Calculated properties

CoLa4C3 (space group Pm-3m, #221) was studied in r²SCAN, where its E_form equals 0.29 eV/atom.